Simulation summary

## ScInSe2Te, sheet
HSE06 results
remark: doubtful
electron affinity: 5.3 eV

## As, two-dimensional crystal
r2SCAN results
electron affinity: 3.8 eV